[r2SCAN+rVV10//rev-vdW-DF2] C2H6 on a tetragonal MoSi2(110) surface terminated by both Mo and Si atoms (remark: the same calculation in rev-vdW-DF2 missed its lab check on binding energies): harmonic free energy of adsorption at 10 Pa (200 °C) = 0.62 eV, harmonic free energy of adsorption at 10 Pa (300 °C) = 0.82 eV, harmonic free energy of adsorption at 10 Pa (400 °C) = 1.02 eV
[r2SCAN] amorphous InGaZnO4 generated with a cooling rate of 270 K/ps, O atom (bonded to 2 Ga and 1 Zn; 2.85 Å from the defect) at interstitial H (charge +1; as a hydroxyl; nearest metals Ga at 2.4 Å, Zn at 2.6 Å, Ga at 2.6 Å, In at 2.7 Å and In at 2.7 Å) (remark: such values missed their lab check; a learned potential made the glass): quadrupole coupling C_Q of ¹⁷O = 4.54 MHz, field-gradient asymmetry η = 0.83
[r2SCAN+rVV10 on rev-vdW-DF2 geometries] clean monoclinic HfO2(001), ordered monolayer of the thiol C4H10S (R-SH → RS* + H*, R = butyl, H* on a surface anion), molecules packed at 2.53 per nm², 2 to a cell (remark: this kind of calculation missed its lab check; such changes were mostly too negative): change in work function on coating (the step in the vacuum level, with no band bending) = -1.00 eV
[HSE06-D3(BJ)//r2SCAN+rVV10 with a CCSD(T) cluster correction] H/4H-SiC(0001) at a coverage of one H on every surface Si site, etch step (*C)3SiH + CH3(g) → (*C)3Si• + CH4(g) (CH3• taking H), A_cell = 0.98 nm² (remark: not checked against measurements; on the hexagonally stacked one of this polytype's two terraces): adsorption energy before reaction (negative if bound) = -0.10 eV, reaction energy (from the separated reactants to the separated products) = -0.63 eV, reaction energy (from the separated reactants to the adsorbed products, before desorption) = -0.73 eV, desorption energy of the gaseous product = 0.10 eV
[r2SCAN+rVV10] otherwise chlorine-saturated 2×1 silicon (001) surface, band of the Si-Se stretch of SeH bonded to Si (mixed with the motion of the slab's own bonds; one mode per cell) at the reacting site after the step H2Se(g) → SeH* + H* (at the two atoms of one dimer (bare Si and bare Si)), 2.4 nm² per periodic cell (remark: the product may have lower forms): mean length of the stretching bonds = 2.283 Å, Cartesian force constant between the bond's two atoms (along the bond) = 10.6 eV/Å², share of the named motion in the band = 62 %
[ωB97M-V//ωB97X-D3(BJ)] gas-phase dissociation Ir(MeCp)(CO)⁺ → Ir(MeCp)⁺ + CO (remark: not checked against measurements): dissociation energy at 0 K = 2.31 eV
[ωB97M-V/C-PCM//B3LYP-D4] aqueous etching reaction in which HF acts with H3PO4 to split the Si–N bond of Si(NH2)3-N(SiH3)2 (a model cluster for Si3N4), 3 extra explicit H2O, [preassociated etchant] = 1 M, associative mechanism (remark: this method missed its lab check; in ωB97M-V/SMD it lies below a neighboring minimum, so is no barrier from that side): Gibbs energy of the second transition state relative to the separated reactants (H transfer, 25 °C) = -32.6 kJ/mol
[HSE06-D3//r2SCAN+rVV10] Ni(PF3)4 adsorbed on hydroxylated α-Al2O3(0001) with 15.3 × 10¹⁴ bridging OH per cm², intact molecule, surface coverage 0.73 nm^-2 (remark: not checked against measurements): adsorption energy (negative if bound) = -0.84 eV